1. Pb2ZrTiO6 (space group P4mm), Bi substituting for Pb (site 2 of 2), 1 in 8: LDA (remark: doubtful) net μ_spin per cell 0.001 μB, largest local spin magnetic moment μ_spin 0.000 μB